First-principles data

Compound; Space group; Method; Result
C17H17O5P; P21; r²SCAN+rVV10 shifted to the HSE06 gap; "refractive index at long wavelengths 1.80; electronic permittivity 3.23; refractive index at 589 nm 1.88; birefringence at long wavelengths 0.340; birefringence at 589 nm 0.442; Abbe number 9.6"
ordered Cs0.5Rb2K0.5Bi; P-6m2; r²SCAN+rVV10; "nearest neighbours (Cs–Bi) 3.72 Å; nearest neighbours (K–Bi) 3.72 Å; nearest neighbours (Rb–Rb) 3.74 Å; nearest neighbours (Rb–Bi) 3.75 Å"